compound	symmetry	system	theory	remark	result
BiNiO4	I41md	(100) surface	r2SCAN+U	with the H2O split	adsorption energy of H₂O at a cation site -1.42 eV; cation-site adsorption energy of H₂O relative to that of NH₃ -0.07 eV
distorted infinite-layer CaFeO₂ (101) surface	-	-	r2SCAN+U	with the H2O split	adsorption energy of H₂O at a cation site -1.43 eV; cation-site adsorption energy of H₂O relative to that of NH₃ -0.52 eV
GdMnO3	Pnma	(100) surface	r2SCAN	with the H2O split	adsorption energy of H₂O at a cation site -1.64 eV; cation-site adsorption energy of H₂O relative to that of NH₃ -0.52 eV
low-temperature trivanadium pentoxide (310) surface	-	on: cation	r2SCAN+U	with the H2O split	adsorption energy of H₂O at a cation site -1.69 eV; cation-site adsorption energy of CO relative to that of H₂O 0.66 eV
Sr2V3O9	Cc	(010) surface	r2SCAN+U	-	adsorption energy of H₂O at a cation site -1.01 eV; adsorption energy of NH₃ at a cation site -0.96 eV; cation-site adsorption energy of H₂O relative to that of NH₃ -0.05 eV
CsPO3	Pnma	(001) surface	r2SCAN	-	adsorption energy of H₂O at a cation site -0.67 eV; adsorption energy of NH₃ at a cation site -0.48 eV; cation-site adsorption energy of H₂O relative to that of NH₃ -0.20 eV
Mg₅CdO₆ (131) surface	C2/m	-	r2SCAN	-	adsorption energy of H₂O at a cation site -0.69 eV; adsorption energy of NH₃ at a cation site -0.61 eV; cation-site adsorption energy of H₂O relative to that of NH₃ -0.08 eV
BaBi₂O₆ (0001) surface	P3̄1m	-	r2SCAN	-	adsorption energy of H₂O at a cation site -0.97 eV; adsorption energy of NH₃ at a cation site -0.80 eV; cation-site adsorption energy of H₂O relative to that of NH₃ -0.17 eV
delafossite CuGaO2	R-3m	(01-12) surface	r2SCAN	-	adsorption energy of H₂O at a cation site -0.69 eV; adsorption energy of NH₃ at a cation site -0.92 eV; cation-site adsorption energy of H₂O relative to that of NH₃ 0.23 eV
Y₂O₂(O₂)	C2/m	(111̄) face	r2SCAN	-	adsorption energy of H₂O at a cation site -0.91 eV; adsorption energy of NH₃ at a cation site -0.84 eV; cation-site adsorption energy of H₂O relative to that of NH₃ -0.07 eV
Na₃Co₂SbO₆ (131) surface	C2/m	-	r2SCAN	with the H2O split	adsorption energy of H₂O at a cation site -0.88 eV; cation-site adsorption energy of CO relative to that of H₂O 0.16 eV
MnV₂O₅ (011) surface	Cmcm	on: cation	r2SCAN+U	-	adsorption energy of H₂O at a cation site -1.23 eV; adsorption energy of NH₃ at a cation site -1.59 eV; cation-site adsorption energy of H₂O relative to that of NH₃ 0.36 eV
α-magnesium pyrovanadate (010) surface	-	-	r2SCAN	-	adsorption energy of H₂O at a cation site -1.10 eV; adsorption energy of NH₃ at a cation site -1.18 eV; cation-site adsorption energy of H₂O relative to that of NH₃ 0.08 eV
CaFe2O4-type BaGd₂O₄ (001) surface	-	-	r2SCAN	with the H2O split	adsorption energy of H₂O at a cation site -1.68 eV; cation-site adsorption energy of H₂O relative to that of NH₃ -0.81 eV
δ-phase Lu₄Hf₃O₁₂ (0001) surface	-	-	r2SCAN	-	adsorption energy of H₂O at a cation site -0.94 eV; adsorption energy of CO at a cation site -0.43 eV; cation-site adsorption energy of CO relative to that of H₂O 0.51 eV
Y₂W₂O₇ (010) surface	C2/m	-	r2SCAN+U	with the H2O split	adsorption energy of H₂O at a cation site -2.04 eV; cation-site adsorption energy of H₂O relative to that of NH₃ -0.47 eV
Sr₂La₂O₅ (130) surface	Cmcm	on: cation	r2SCAN	with the H2O split	adsorption energy of H₂O at a cation site -1.92 eV; cation-site adsorption energy of H₂O relative to that of NH₃ -1.20 eV
weberite-type Ba₂U₂O₇ (001) surface	-	-	r2SCAN	with the H2O split	adsorption energy of H₂O at a cation site -2.54 eV
Ca₃Co₂O₇ (100) surface	Cmc2₁	-	r2SCAN+U	with the H2O split	adsorption energy of H₂O at a cation site -1.28 eV; cation-site adsorption energy of CO relative to that of H₂O 1.00 eV
MnTeO3	Pnma	(001) surface	r2SCAN+U	-	adsorption energy of H₂O at a cation site -0.61 eV; adsorption energy of NH₃ at a cation site -0.62 eV; cation-site adsorption energy of H₂O relative to that of NH₃ 0.01 eV
Ti2VO5	Cc	(010) surface, on: cation	r2SCAN+U	with the H2O split	adsorption energy of H₂O at a cation site -1.93 eV; cation-site adsorption energy of CO relative to that of H₂O 0.79 eV
scheelite-type hafnium germanate (001) surface	-	-	r2SCAN	-	adsorption energy of H₂O at a cation site -1.02 eV; adsorption energy of NH₃ at a cation site -1.08 eV; cation-site adsorption energy of H₂O relative to that of NH₃ 0.06 eV
tetragonal zirconium(IV) oxide (001) surface	-	-	r2SCAN	with the H2O split	adsorption energy of H₂O at a cation site -1.53 eV; cation-site adsorption energy of H₂O relative to that of NH₃ -0.52 eV
Y₂MnFeO₆ (113̄) surface	P2₁/c	-	r2SCAN+U	with the H2O split	adsorption energy of H₂O at a cation site -1.54 eV; cation-site adsorption energy of H₂O relative to that of NH₃ -0.37 eV
monoclinic SFWO (101̄) surface	-	on: cation	r2SCAN+U	-	adsorption energy of H₂O at a cation site -0.92 eV
Li₂MgFeSi₅O₁₃ (010) surface	P1̄	on: cation	r2SCAN	-	adsorption energy of H₂O at a cation site -1.14 eV; adsorption energy of NH₃ at a cation site -0.99 eV; cation-site adsorption energy of H₂O relative to that of NH₃ -0.14 eV
thortveitite-type scandium digermanate (110) surface	-	-	r2SCAN	-	adsorption energy of H₂O at a cation site -1.18 eV; adsorption energy of NH₃ at a cation site -1.17 eV; cation-site adsorption energy of H₂O relative to that of NH₃ -0.01 eV
Ba₂Ru₃O₈ (100) surface	C2/m	-	r2SCAN	-	adsorption energy of H₂O at a cation site -1.02 eV; adsorption energy of CO at a cation site -0.33 eV; cation-site adsorption energy of CO relative to that of H₂O 0.69 eV
Ni₂V₄O₉ (010) surface	Cc	-	r2SCAN+U	-	adsorption energy of H₂O at a cation site -1.46 eV; adsorption energy of NH₃ at a cation site -1.52 eV; cation-site adsorption energy of H₂O relative to that of NH₃ 0.06 eV
aluminum orthotantalate (001) surface	C2/m	-	r2SCAN	with the H2O split	adsorption energy of H₂O at a cation site -1.21 eV; cation-site adsorption energy of H₂O relative to that of NH₃ -0.07 eV